First-principles data

Q: What does rVV10 give for orthorhombic VTe5 in Cmcm?
A: The lowest zone-center optical phonon frequency (negative if imaginary) is 19.25 1/cm.

Task: estimate the DFT-PBEsol result for MnFe2CuTe4 in P-42m (remark: not the ground state).
Answer: density of states within about 0.4 eV of the Fermi energy 0.922 states/eV per atom, spin polarization near E_F -26.23 %, maximum local spin moment 2.521 μ_B, E_MCA (positive: easy axis, negative: easy plane) 0.014 meV atom⁻¹, MCA energy density (+ easy axis, − easy plane) 0.099 MJ/m³ and orbital magnetic moment μ_L of the most magnetic species 0.057 μ_B

Q: What does ωB97X give for BaPdSeS in P21/m?
A: The theoretical band-gap energy is 5.55 eV.

Task: estimate the TM result for an ultrathin sheet of rhombohedral Sb2STe2 in R-3m (layer count 1) (remark: doubtful: it includes the strain energy of another functional's geometry).
Answer: enthalpy of formation -0.18 eV/atom

Task: estimate the MACE-MPA-0 (machine-learned potential) result for a neutral Zn vacancy (8-fold site) in Y3Pt2Zn9 in C2/m (28-atom cell, from the pure elements).
Answer: defect formation enthalpy ΔH_f 0.90 eV

Task: estimate the PBEsol+SOC result for the (10-10) trigonal Rb2PuCl6 surface in P-3m1 (12.5 Å thick film).
Answer: maximum local spin moment 3.829 μ_B and magnitude of the largest atomic orbital magnetic moment 3.084 μ_B

Task: estimate the DFT-PBEsol result for a neutral Pd vacancy (next to 8 Pd and 4 Sn) in CrPd6Sn in P4/mmm (32-atom cell, from the pure elements).
Answer: defect formation enthalpy ΔH_f 1.06 eV

Task: estimate the DFT-PBEsol result for MgCrF6 in P312.
Answer: magnetization M 0.25 Bohr magnetons per atom

Task: estimate the DFT-r2SCAN result for monoclinic Sc5SiSe3S in Cm.
Answer: Se–neighbour distance averaged over the 6 closest atoms 2.749 Å and S–neighbour distance averaged over the 6 closest atoms 2.676 Å

Q: What does PET-OMat-S (machine-learned potential) give for hexagonal KMo3Te3 in P6_3/m?
A: The VRH shear modulus G is 16.16 GPa, the Young's modulus (Voigt–Reuss–Hill average) is 39.97 GPa, the elastic stiffness coefficient c11 is 29.37 GPa, the elastic stiffness coefficient c12 is 10.55 GPa, the elastic stiffness coefficient c13 is 9.52 GPa and the elastic stiffness coefficient c33 is 163.3 GPa.

Q: What does r2SCAN-L give for the (110) tetragonal MgSc2Zn surface in P4mm (8.9 Å thick film)?
A: The density of states within about 0.2 eV of the Fermi energy is 1.138 states/eV per atom.

Q: What does DFT-r2SCAN give for an ultrathin sheet of trigonal Si2Te3 (silicon sesquitelluride) in P-31m (N = 2 layers)?
A: The density of states within about 0.2 eV of the Fermi energy is 0.363 states/eV per atom.

Task: estimate the DFT-PBEsol result for the (010) orthorhombic Ta5Pt surface in Cmmm (20.2 Å thick film).
Answer: surface energy per unit area 3.09 J m⁻²

Q: What does DFT-r2SCAN give for tetragonal Rb2WClBr5 in I4mm?
A: The cell parameter a is 7.435 Å, the unit-cell parameter c is 10.30 Å, the density ρ is 4.606 g/cm^3, the mean nearest-neighbour distance is 2.750 Å and the mean nearest-neighbour distance of Br is 2.532 Å.

Task: estimate the r2SCAN+D3(BJ) result for an ultrathin sheet of monoclinic In3Ga3STe5 in Cm (N = 2 layers) (remark: doubtful).
Answer: E_vac − E_CBM 3.95 eV

Task: estimate the DFT-PBEsol result for a film, in (010) orientation, of Hf2TiIrO8 (thickness ≈ 10 Å, indexed as {110} in the underlying tetragonal cell).
Answer: workfunction 5.55 eV